Compound  Theory  Relative total energy (P21/c phase taken as zero) [meV per atom]
rutile hafnium oxide  LDA  88.24